DFT (PBEsol) run on Co diffusion along the coincidence interface of Cu(111) with Ta-terminated trigonal Ta2N(0001), matched at 13:9 surface cells, rotated by 13.9°, Ta2N strained by -1.2% and -1.2% (remark: the same calculation in r2SCAN missed its lab check; an idealized interface) finished: migration barrier of the Co_Cu–V_Cu complex in the [-101] direction = 1.43 eV, migration barrier of the Co_Cu–V_Cu complex in the [1-21] direction = 1.43 eV